PBEsol predicts that a film with its surfaces parallel to the (11-20) planes of ZnKP (about 10 Å thick (on the ordered crystal's own axes), with Na for the outermost K) has an electron affinity of 2.63 eV.
HSE06+D3(BJ) gives a two-dimensional crystal of monoclinic Pt3Hf2S7Se3 (Cm, #8) (1 layer) (remark: doubtful) an electron affinity of 4.51 eV.
HSE06 gives the (11-20) surface of BaHfAs2 (P63/mmc) (4.0 Å film) an electron affinity of 2.68 eV.
r²SCAN gives the (11-20) face of rhombohedral Sc6TeO12 (R-3, #148) (9.2 Å film) an electron affinity of 1.67 eV.
HSE06 predicts that the (11-20) surface of AgMnSe2 (R3m) (3.7 Å film) (remark: not the ground state; doubtful) has an electron affinity of 4.73 eV.
BEEF-vdW predicts that the (11-20) face of ilmenite-type zinc metastannate (10.6 Å film) has an electron affinity of 5.72 eV.
rMS-RPBEl predicts that a two-dimensional crystal of monoclinic TiHfS2Se2 (Pm, #6) (1 layer) has an electron affinity of 5.18 eV.
As measured, CeO2 (Fm-3m) has an electron affinity of 4 eV (from conduction band minimum versus vacuum). HSEsol gives the (111) face of ceria (CeO2) (Fm-3m, #225) (15.6 Å film) an electron affinity of 3.79 eV.
r²SCAN gives the (11-20) face of trigonal PtRbO6I (P312, #149) (7.8 Å film) an electron affinity of 5.20 eV.
PBEsol gives the (11-20) face of rhombohedral barium hexafluorotitanate (R-3m, #166) (11.1 Å film) an electron affinity of 4.66 eV.
vdW-DF-cx gives the (11-20) face of rhombohedral Sn4MgTe5 (R-3m, #166) (8.8 Å film) an electron affinity of 3.79 eV.
r²SCAN+SOC gives the (010) face of monoclinic WRb2F4Cl2 (C2/m, #12) (9.2 Å film) an electron affinity of 2.80 eV.
HISS predicts that the (100) face of tetragonal HfBa2Se4 (I4/mmm, #139) (10.2 Å film) has an electron affinity of 2.96 eV.
r²SCAN predicts that the (100) face of orthorhombic In5P2AsSb2 (Imm2, #44) (6.5 Å film) has an electron affinity of 4.40 eV.
r²SCAN+rVV10 predicts that the (010) face of monoclinic cobalt pyrovanadate (C2/m, #12) (8.5 Å film) has an electron affinity of 4.77 eV.
vdW-DF3-opt1 gives the (100) face of orthorhombic AlIn3ScN5 (Imm2, #44) (6.9 Å film) an electron affinity of 4.58 eV.
r²SCAN+rVV10 predicts that the (11-20) face of trigonal Cu2CaSrP2 (P-3m1, #164) (6.0 Å film) has an electron affinity of 3.30 eV.
r²SCAN+rVV10 gives a two-dimensional crystal of monoclinic ordered ZrS1.5Se0.5 (C2/m, #12) (2 layers) an electron affinity of 5.34 eV.
r²SCAN+SOC predicts that the (100) surface of BaZnO2 (Pnma) (14.9 Å film) has an electron affinity of 1.39 eV.
HSE12 gives the (010) surface of Bi2SSe2 (Pnma) (6.1 Å film) an electron affinity of 3.33 eV.
HISS gives the point defect Sn_Ti^0 in a sheet of TiSnO3 (30-atom cell) an electron affinity of 2.77 eV.
HSE06 predicts that the (001) face of RhInO3 perovskite (7.9 Å film) has an electron affinity of 4.06 eV.
r²SCAN gives the (10-10) face of rhombohedral YLaP2 (R-3m, #166) (10.6 Å film) an electron affinity of 3.23 eV.
HSE06+D3(BJ) gives a two-dimensional crystal of monoclinic ThSe2Cl2 (C2/m, #12) (3 layers) an electron affinity of 4.14 eV.
MS0 predicts that the (100) face of orthorhombic Sn2Ge3C (Imm2, #44) (9.7 Å film) has an electron affinity of 4.43 eV.
LDA predicts that a two-dimensional crystal of orthorhombic ZrSSe (Pmn21, #31) (1 layer) has an electron affinity of 5.45 eV.
r²SCAN predicts that the (110) face of monoclinic cobalt pyrophosphate (C2/m, #12) (10.0 Å film) has an electron affinity of 4.74 eV.
r²SCAN predicts that a two-dimensional crystal of ordered HfS1.5Se0.5 has an electron affinity of 5.13 eV.
vdW-DF-C09 gives the (110) face of tetragonal AgBSe2 (I-42d, #122) (6.0 Å film) an electron affinity of 3.74 eV.
PBEsol predicts that the (001) face of cubic MgS2 (Pa-3, #205) (6.1 Å film) has an electron affinity of 3.41 eV.
r²SCAN gives the (100) face of tetragonal lithium orthoniobate (I4/mmm, #139) (4.1 Å film) an electron affinity of 2.23 eV.
r²SCAN+D3(BJ) gives a sheet of In4Se3S (P2/m) (2 layers) an electron affinity of 4.39 eV.